Task: estimate the r²SCAN+rVV10 result for the Te_Nb defect in tetragonal yttrium orthoniobate (I41/a, No. 88) (25% Te) (remark: doubtful: the cells may differ in a second way, such as a distortion that only some of them made, so their differences needn't come from the stated change).
Answer: maximum spin magnetic moment on a single atom 0.191 μ_B